Computed values

LaWN3 (space group R3m) by r2SCAN meta-GGA → energy above the ground-state hull 17 meV atom⁻¹, cohesive energy (E_coh) 6.46 eV per atom, volumetric mass density 9.29 g/cm^3, formation energy with SOC -1.192 eV per atom
ZrSn2 (space group Fddd) by r2SCAN meta-GGA → interband ε_2 at 3 eV 20, interband ε_2 at 5 eV 14
Al2BiAs (space group I-42d) by r²SCAN+rVV10 → shortest Al–As distance 2.48 angstrom, shortest Al–Bi distance 2.72 angstrom
Ti2Co2Pt (space group P4/mbm) by r2SCAN meta-GGA → ⟨V_Bader⟩(Ti) 9.3 Å3, ⟨V_Bader⟩(Co) 13.8 Å3, ⟨V_Bader⟩(Pt) 20.9 Å3